Calculated properties

MACE-MPA-0 (machine-learned potential) gives Sn4P3 (tetratin triphosphide) in R-3m (+0.75% uniaxial strain along [11-20]) an energy relative to the unstrained cell of 0.249 meV/atom and a uniaxial stress, positive in tension of 0.446 GPa. PET-MAD-S 1.6 (machine-learned potential) gives WReS6 in P4/mmm a shear modulus (Hill average) of 38.96 GPa, a Young's modulus (Hill average) of 106.6 GPa, an elastic constant C11 of 290.8 GPa, an elastic constant C12 of 62.20 GPa, an elastic constant C13 of 54.64 GPa and an elastic constant C33 of 291.1 GPa. PBE gives CoCdO3 in P4/mmm (at 4 GPa) a density of states within about 0.2 eV of the Fermi level of 0.602 states/eV per atom, a spin polarisation near the Fermi level of -73.24 % and a largest spin moment on one atom of 1.614 μB. PBEsol predicts that CdPbSSe in R3m has an electron effective mass of 0.21 m_e.